Task: estimate the r2SCAN+rVV10 result for amorphous Hf-La-O-N (cation ratio Hf:La = 74:26, N/(N+O) = 0.27) (remark: a learned potential made the glass; this method failed its lab check; its conductivities tend to be low).
Answer: Allen-Feldman thermal conductivity (600 K) 0.888 W/(m K)

Q: What does r2SCAN+rVV10 give for amorphous Ge–Sb–Se (23 at.% Ge, 11 at.% Sb and 66 at.% Se) (remark: a learned potential made the glass; this method failed its lab check; its conductivities tend to be low)?
A: The Allen-Feldman thermal conductivity at 300 K is 0.143 W/(m K) and the thermal diffusivity at 300 K is 0.113 mm²/s.

Task: estimate the r2SCAN+rVV10 result for amorphous AlMgO (atomic ratio Al:Mg:O = 28.6:14.3:57.1) (remark: a learned potential made the glass).
Answer: mean Born charge (Al) 2.65 e, mean Born charge (Mg) 1.99 e and mean Born charge (O) -1.82 e

Q: What does r²SCAN give for amorphous W70Si30 (remark: a learned potential made the glass; this method failed its lab check)?
A: The total thermal conductivity (600 K) is 9.07 W/(m K).